DFT results

| crystal | system | method | remark | Si-Cl bond length at the saddle point, shorter of two new bonds [angstrom] | Si-Cl bond length at the saddle point, longer of two new bonds [angstrom] | TS bond distance of the Cl–Cl bond cleaved in the reaction [angstrom] | TS bond distance of the Si–Si bond cleaved in the reaction [angstrom] | ν_imag(TS) (lower bound) [1/cm] |
|---|---|---|---|---|---|---|---|---|
| Cl-terminated Si(100)-(2×1) (one Cl per dimer atom) | etch step (*Si)2(*SiCl)SiCl + Cl2(g) → (*Si)2SiCl2 + *SiCl2 (Cl2 breaking the Si-Si dimer bond; biaxially strained by +2%), 1.23 nm² cell | r2SCAN+rVV10 | a state is metallic, and so sensitive to the k-mesh; its electronic state is in doubt | 2.35 | 3.65 | 2.42 | 2.57 | 202 |